AuSbTe2 (R3m), (11-20) surface, 4.1 Å film
functional: MACE-MPA-0 (machine-learned potential)
surface formation energy: 0.26 J m⁻²

Al3GaO6 (Cm, No. 8), neutral missing O atom (site 2 of 6), 40-atom simulation cell, with respect to the elemental phases
functional: DFT (PBE)
E_form: 6.10 eV

TiTa (Cmmm, No. 65)
functional: PET-MAD-S 1.6 (machine-learned potential)
remark: doubtful: it relaxed to a cell whose proportions differ from the given one's by over 8%
average volume per atom: 17.6 Å³/atom

YLu3O6 (R3, No. 146)
functional: DFT (PBEsol)
average ε_∞: 4.148
isotropically averaged refractive index n(λ → ∞): 2.037
signed birefringence (n_ε − n_ω): -0.107

GeSiO4 (P21/c)
functional: r2SCAN meta-GGA
remark: doubtful: it includes the strain energy of another functional's geometry
heat of formation: -2.36 eV/atom

In2GaAlN4 (I-4), neutral N vacancy, 32-atom cell, from the pure elements
functional: DFT (PBE)
E_form: 2.39 eV

CdZnO2 (P3m1)
functional: MACE-MPA-0 (machine-learned potential)
bulk modulus B_0: 106 GPa

Ge2BiSb3Te8 (Pm), sheet, 1 layer
functional: DFT-LDA
remark: doubtful: the gap is so narrow that the bands may be inverted
electron effective mass: 0.09 m₀